{"formula": "tetragonal AgRaSF", "sg": "P4/nmm, tetragonal", "case": "uniaxial strain ∥ [001]: -1.5%", "xc": "DFT-HSE06", "theoretical lowest direct bandgap [eV]": 2.302, "hole effective mass mh* harmonically averaged over directions [m_0]": 0.796, "strain energy [meV per atom]": 0.716, "applied uniaxial stress (σ > 0 for tension) [GPa]": -0.615}
{"formula": "orthorhombic AgCuC₄N₆", "sg": "Amm2, orthorhombic", "case": "+1% biaxial strain parallel to (001)", "xc": "DFT-PBEsol", "theoretical lowest direct bandgap [eV]": 2.396}
{"formula": "tetragonal Pt₄Zr₃Sb₂As₂", "sg": "I4̄2m, tetragonal", "xc": "DFT-PBEsol", "theoretical lowest direct bandgap [eV]": 0.888}
{"formula": "C5H7N11O6", "sg": "P-1", "case": "at 1 GPa", "xc": "HSE06+D3(BJ)", "remark": "doubtful: the cell isn't fully relaxed", "theoretical lowest direct bandgap [eV]": 3.134, "hole effective mass mh* harmonically averaged over directions [m_0]": 6.775}
{"formula": "trigonal TiBaAs₂O₈", "sg": "P3̄, trigonal", "xc": "DFT-HSE06", "theoretical lowest direct bandgap [eV]": 4.853}
{"formula": "tetragonal AlAgMg₂Te₄", "sg": "I4̄2m, tetragonal", "xc": "GW (G0W0@HSE06)", "theoretical lowest direct bandgap [eV]": 3.168}
{"formula": "MgAl2ZrO6", "sg": "P-3m1", "xc": "rSCAN", "theoretical lowest direct bandgap [eV]": 2.240}
{"formula": "rhombohedral CdSiBr₆", "sg": "R3̄, rhombohedral", "xc": "DFT-HSE06", "theoretical lowest direct bandgap [eV]": 2.212}
{"formula": "rhombohedral Cd₆BeTe₇", "sg": "R3, rhombohedral", "case": "constrained to the BeHg₆Te₇ lattice", "xc": "DFT-HSE06", "theoretical lowest direct bandgap [eV]": 1.801}
{"formula": "InGaAl4Sb4P2", "sg": "Cm", "xc": "DFT-HSE06", "theoretical lowest direct bandgap [eV]": 0.802, "median of the optical transition energies [eV]": 4.476}
{"formula": "monoclinic Al₂Na₂As₃", "sg": "P2₁/c, monoclinic", "case": "+1.2% biaxial strain parallel to (010)", "xc": "DFT (LDA)", "theoretical lowest direct bandgap [eV]": 1.148}
{"formula": "orthorhombic Bi2Se3", "sg": "Pnma", "case": "+1.5% biaxial strain in the (001) plane, other dimensions held", "xc": "DFT-HSE06", "theoretical lowest direct bandgap [eV]": 1.458, "experimental value": "unstrained Bi2Se3 (tetradymite, R-3m): band gap = 0.27 eV (298 K)"}